With r2SCAN+rVV10, we obtain for FePdNi [P-6m2] a density of states within about 0.2 eV of the Fermi level of 0.766 states/eV per atom, a mean Fermi velocity of 3.711 10⁵ m/s, a spin polarisation near the Fermi level of -67.72 % and a largest spin moment on one atom of 3.133 μB.

Calculations on Pt5CuSi [P4/mmm] (lattice parameters set to Pt5AgSi values) with HSE yield a density of states within about 0.2 eV of the Fermi level of 0.592 states/eV per atom, a shear modulus (Hill average) of 61.77 GPa, a Young's modulus (Hill average) of 166.3 GPa, an elastic constant C11 of 249.0 GPa, an elastic constant C12 of 167.6 GPa and an elastic constant C13 of 139.8 GPa.

With HSEsol, we obtain for NiCo2Cu2Al [Imm2] (lattice parameters set to IrCo2Cu2Al values) a density of states within about 0.2 eV of the Fermi level of 0.347 states/eV per atom, a spin polarisation near the Fermi level of -17.14 % and a largest spin moment on one atom of 2.214 μB.

With PBEsol+SOC, we obtain for TiRuNi3Al3 [Amm2] a density of states within about 0.2 eV of the Fermi level of 0.623 states/eV per atom.

With MGGAC, we obtain for Ta4Au [I4/m] a density of states within about 0.2 eV of the Fermi level of 0.826 states/eV per atom.

With OFR2, we obtain for Fe3CoN4 [P-43m] (+1.5% isotropic strain within the (001) plane) a density of states within about 0.2 eV of the Fermi level of 0.488 states/eV per atom, an energy relative to the unstrained cell of 3.656 meV/atom and a mean in-plane stress, positive in tension of 4.339 GPa.

With GGA-PBEsol, we obtain for Cu5Zn4In [P4/mmm] (uniaxial strain ε = -0.8% along [110]) a density of states within about 0.2 eV of the Fermi level of 0.227 states/eV per atom, an energy relative to the unstrained cell of 0.241 meV/atom and a uniaxial stress, positive in tension of -0.996 GPa.

With r²SCAN, we obtain for MgRh4CoGa2 [P4/mmm] (+1.2% shear, axes [001] and [110]) a density of states within about 0.2 eV of the Fermi level of 0.268 states/eV per atom, a spin polarisation near the Fermi level of -20.74 %, a largest spin moment on one atom of 2.293 μB and a shear stress of 1.329 GPa.

Calculations on Hf2WCo3AlGe2 [Pm] with GGA-PBEsol yield a density of states within about 0.2 eV of the Fermi level of 0.613 states/eV per atom.

With TM, we obtain for Ti4MoPt3 [P4/mmm] (lattice parameters set to Ti4MoCo3 values) a density of states within about 0.2 eV of the Fermi level of 1.053 states/eV per atom.

With HSE06+D3(BJ), we obtain for ordered Ta0.5Nb0.5O2 [R3m] a density of states within about 0.2 eV of the Fermi level of 0.707 states/eV per atom.

Calculations on Fe2Pd3Pt2Ni [Amm2] (-4.5% uniaxial strain along [010], other dimensions held) with GGA-PBEsol yield a density of states within about 0.2 eV of the Fermi level of 1.029 states/eV per atom, a spin polarisation near the Fermi level of -30.92 %, a largest spin moment on one atom of 2.831 μB and a uniaxial stress, positive in tension of -21.68 GPa.

With HSE, we obtain for V4Pt [Fmmm] (at a pressure of 12 GPa) a density of states within about 0.2 eV of the Fermi level of 0.715 states/eV per atom, a shear modulus (Hill average) of 57.47 GPa, a Young's modulus (Hill average) of 161.2 GPa, a Poisson's ratio (Hill average) of 0.402, a longitudinal speed of sound in a polycrystal of 5.844 km/s and a transverse speed of sound in a polycrystal of 2.363 km/s.

Calculations on Ti4TaAl5 [P4/mmm] (-0.8% isotropic strain within the (001) plane) with SCAN+rVV10 yield a density of states within about 0.2 eV of the Fermi level of 0.695 states/eV per atom.

Calculations on Ni3Ag3Ga2 [Pmmm] (lattice parameters set to Ni3Cu3Ga2 values) with SOGGA11 yield a density of states within about 0.2 eV of the Fermi level of 0.409 states/eV per atom.

With r²SCAN, we obtain for NiSi [Pmmn] (+5.4% shear, axes [010] and [100]) a density of states within about 0.2 eV of the Fermi level of 0.268 states/eV per atom, a mean Fermi velocity of 5.965 10⁵ m/s, an energy relative to the unstrained cell of 13.27 meV/atom and a shear stress of 6.861 GPa.